First-principles data

MACE-MPA-0 (machine-learned potential) gives Mn₂AlSb [#4] a V/N of 15 Å^3/atom.
PBEsol gives Pd substituting for Cu in Ba2CuO2Cl [R-3m] (1 in 4) a net magnetic moment of the simulation cell (spin only) of 1 Bohr magnetons and a largest atomic spin magnetic moment of 0.487 Bohr magnetons.
MS2 gives NbWS₂Se₂ [#8] (remark: doubtful: it includes the strain energy of another functional's geometry) an E_f of -0.8 eV/atom.
PW91 predicts that the (11-20) surface of MnNbAs2 [P-3m1] (6.8 Å film) (remark: doubtful: it includes the strain energy of another functional's geometry) has a surface energy per unit area of 1.3 J/m2.
PBE predicts that a Ge₂Si₃C₃Sn₂(11-20) slab [#160] (3.6 Å film) has an average distance from each atom to its closest neighbor of 1.999 Å, a geometric slab thickness excluding atomic radii of 3.004 Å and a minimum distance between any two atoms of 1.797 Å.
PBE gives ordered Ta₀.₂₅Nb₀.₇₅C [#187] a D(E) averaged from about 0.4 eV below to about 0.4 eV above E_F of 0.394 states/eV per atom.
LDA gives the (110) surface of zinc-blende InP [F-43m] (6.2 Å film) a surface energy per unit area of 0.8 J/m2. In experiments on it, the surface energy is 0.86 J/m² (single crystal, (110) face, indentation bend fracture).
PBEsol gives HgPb₃S₄ [#221] (remark: doubtful: the cell and its end members may not have kept one structure) a ΔE_mix vs. Fm-3m PbS and Fm-3m HgS of 26.80 meV/atom.